First-principles data

r2SCAN on HSE06 geometries gives a pair made of substitutional Si on the Ga site and interstitial N (Si<sub>Ga</sub>–N<sub>i</sub>) in GaN (charge +1, spin 1/2, about Cs symmetry, nucleus: Ga with 4 N at 1.93 to 1.95 Å, 4.55 Å from the atom with the most spin, mean of 2 alike) a C<sub>Q</sub>(⁶⁹Ga) of -5.50 MHz and a N↑ − N↓ in the atom's Voronoi cell of 0.003 electrons.